Simulation summary

[r2SCAN on HSE06 geometries] HfO2 [Pca2_1, #29], oxygen–hafnium divacancy, charge -3, spin 1/2, on the O site with 3 Hf at a mean 2.10 Å, about C1 symmetry (remark: the electron may be partly the host's own): total net spin on hafnium atoms = 0.64 electrons, total net spin on oxygen atoms = 0.37 electrons